Calculated properties

Task: estimate the Stillinger-Weber (force field) result for Cd₃HgS₂Se₂ (space group #160).
Answer: C44 29.07 GPa, Voigt-Reuss-Hill Poisson ratio ν_VRH 0.271, longitudinal sound speed in the polycrystalline material 4.106 km s⁻¹, polycrystalline shear wave velocity 2.301 km s⁻¹ and θ_D from elastic constants 256.4 K

Q: What does PET-OMat-S (machine-learned potential) give for NbV₄Fe₅ (space group #123)?
A: The C44 is 79.53 GPa, the Voigt-Reuss-Hill Poisson ratio ν_VRH is 0.338, the longitudinal sound speed in the polycrystalline material is 6.286 km s⁻¹, the polycrystalline shear wave velocity is 3.108 km s⁻¹ and the θ_D from elastic constants is 449.4 K.

Q: What does MACE-MPA-0 (machine-learned potential) give for Mg₈LaAg₄ (space group #139)?
A: The C44 is 18.46 GPa and the Voigt-Reuss-Hill Poisson ratio ν_VRH is 0.293.

Q: What does DFT-HSE06 give for K3Au3As2 (space group R-3m)?
A: The C44 is 10.20 GPa, the Voigt-Reuss-Hill Poisson ratio ν_VRH is 0.332, the longitudinal sound speed in the polycrystalline material is 2.370 km s⁻¹, the polycrystalline shear wave velocity is 1.188 km s⁻¹ and the θ_D from elastic constants is 129.9 K.

Q: What does MEAM (force field) give for PdNi5 (space group P-62m)?
A: The C44 is 65.71 GPa, the Voigt-Reuss-Hill Poisson ratio ν_VRH is 0.311, the longitudinal sound speed in the polycrystalline material is 5.579 km s⁻¹, the polycrystalline shear wave velocity is 2.924 km s⁻¹ and the θ_D from elastic constants is 428.7 K.

Q: What does DFT-HSE06 give for In2SiS (space group P-4m2)?
A: The C44 is 35.10 GPa, the Voigt-Reuss-Hill Poisson ratio ν_VRH is 0.285, the longitudinal sound speed in the polycrystalline material is 4.536 km s⁻¹, the polycrystalline shear wave velocity is 2.487 km s⁻¹ and the θ_D from elastic constants is 274.5 K.

Q: What does SevenNet-0 (machine-learned potential) give for LiCu2TaSe4 (space group P-42m)?
A: The C44 is 4.21 GPa and the Voigt-Reuss-Hill Poisson ratio ν_VRH is 0.276.

Q: What does DFT-PBEsol give for LiHg₂GaTe₄ (space group #121)?
A: The C44 is 18.89 GPa, the Voigt-Reuss-Hill Poisson ratio ν_VRH is 0.333, the longitudinal sound speed in the polycrystalline material is 2.854 km s⁻¹, the polycrystalline shear wave velocity is 1.430 km s⁻¹ and the θ_D from elastic constants is 150.5 K.